Simulation summary

tetragonal Zn₄Cu₂Sc (space group I4/mmm, no. 139)
functional: r²SCAN
interband ε2 (3 eV): 15
interband ε2 (5 eV): 8.2

tetragonal Al₄GaPd₃Ca₂ (space group P-4m2, no. 115)
functional: r²SCAN
states at the Fermi level per eV per atom of its element (Ca 3d): 0.46
states at the Fermi level per eV per atom of its element (Pd 4d): 0.20
states at the Fermi level per eV per atom of its element (Ga 4s): 0.035
states at the Fermi level per eV per atom of its element (Ga 4p): 0.28
states at the Fermi level per eV per atom of its element (Al 3p): 0.55

monoclinic Mn₃Cr₂C₂ (space group C2/c, no. 15)
functional: r²SCAN
shear modulus: 92.4 GPa
Young's modulus: 229 GPa
Poisson ratio: 0.24
density: 6.80 g/cm³
hydrostatic bulk modulus: 145 GPa
universal anisotropy index: 1.5

BaMgIn6 (space group P4/mmm)
functional: r²SCAN
field gradient Vzz (Ba): -2.00 ×10²¹ V/m²
field gradient's asymmetry (Ba): 0.00
quadrupole coupling size (Ba): 11.4 MHz
highest NQR line (Ba): 5.70 MHz

triclinic Na₂Sb₅O₃S₂C₂N₂F₉ (space group P-1, no. 2)
functional: r2SCAN+rVV10
formation energy: -1.7 eV per atom

La2MgSb2 (space group P4/mbm)
functional: r2SCAN+rVV10
electrons per atom (filled shells, Sb 5p): 3.8
band centre from the Fermi level (filled shells, Sb 5p): -2.61 eV

rhombohedral OsSr₃LiO₆ (space group R-3c, no. 167)
functional: HSE
computed band gap: 2.8 eV

MnIr6Ga5 (space group Immm)
functional: r²SCAN
states at the Fermi level: 0.16 per eV per atom